Co2Mn3O8 (Pmn21)
functional: r²SCAN
formation energy from the elements: -1.81 eV atom⁻¹

cubic LiMgP (P-43m, #215)
functional: HSEsol
formation energy from the elements: -0.84 eV atom⁻¹

Mn4P2Se (R3m)
functional: r2SCAN+rVV10
formation energy from the elements: -0.58 eV atom⁻¹

Ba2SnTcO6 (P4/mmm)
functional: HSE
formation energy from the elements: -2.25 eV atom⁻¹

rhombohedral MnReCl6 (R3, #146)
functional: r2SCAN+U
formation energy from the elements: -1.16 eV atom⁻¹

monoclinic Mg2BN2Br (C2/m, #12)
functional: r²SCAN
formation energy from the elements: -1.20 eV atom⁻¹

monoclinic MoP2O8 (C2, #5)
functional: r2SCANh
formation energy from the elements: -2.18 eV atom⁻¹

monoclinic BaMo2O4 (P21/m, #11)
functional: r2SCAN+U
formation energy from the elements: -2.29 eV atom⁻¹

tetragonal Ba2Ti3Mo2O9 (P4/mmm, #123), nonmagnetic calculation
functional: GGA-PBE
formation energy from the elements: -2.62 eV atom⁻¹

orthorhombic CuNCl (Pbam, #55)
functional: r2SCAN+rVV10
formation energy from the elements: -0.34 eV atom⁻¹

Na2AgBi (P63/mmc)
functional: r²SCAN
formation energy from the elements: -0.34 eV atom⁻¹

rhombohedral Al4C3 (R-3m)
functional: r²SCAN
formation energy from the elements: -0.22 eV atom⁻¹
measured: formation enthalpy = -209 kJ/mol (298 K)

triclinic Hg2Pd2Se3S (P1, #1)
functional: vdW-DF-cx
formation energy from the elements: -0.23 eV atom⁻¹

LaRhSi3 (I4mm)
functional: r²SCAN
formation energy from the elements: -0.86 eV atom⁻¹

triclinic NbP2O7 (niobium(IV) pyrophosphate) (P-1, #2)
functional: r²SCAN
formation energy from the elements: -2.48 eV atom⁻¹

hexagonal YZnPb (P63/mmc, #194)
functional: r²SCAN
formation energy from the elements: -0.55 eV atom⁻¹